Calculated properties

We ran r2SCAN+rVV10//rev-vdW-DF2 on TiF₄ adsorbed on the N/Ti-terminated TiN(100) surface (remark: the same calculation in rev-vdW-DF2 missed its lab check) and found that its energy of adsorption (negative = exothermic) is -3.67 eV and its ΔEf (vs. Ti(s), HF(g), H₂(g)) is -9.61 eV. When H₂S over a complete fcc-hollow H adlayer on Ru(0001) (not dissociated, surface concentration 0.99E14 cm-2) is calculated with r2SCAN+rVV10 (remark: not checked against measurements), the adsorption energy, defined as E(adsorbate/surface) − E(surface) − E(free adsorbate) is -0.21 eV. When C-precovered Ir(111) (3.9 C per nm²) with adsorbed C₂H₂ (1.03 nm² of surface per periodic cell) is calculated with optB88-vdW//rev-vdW-DF2 (remark: the same calculation in rev-vdW-DF2 missed its lab check on clean surfaces; the search may have missed a lower arrangement of the layer), the energy of adsorption (negative = exothermic) is -2.38 eV and the change in E_ads with respect to the pristine surface (positive = less strongly bound) is 0.51 eV. When NH₃ adsorbed on low-cristobalite SiO₂(101) with a surface F density of 4.9 nm⁻² (not dissociated, surface concentration 0.61E14 cm-2) is calculated with RPBE-D3//r2SCAN+rVV10 (remark: not checked against measurements), the adsorption energy, defined as E(adsorbate/surface) − E(surface) − E(free adsorbate) is -0.28 eV.